CoFe4NiPt2 in Cm, monoclinic, ε_biax = -0.75% in the (001) plane by DFT-PBEsol → net magnetic moment 1.70 μB per atom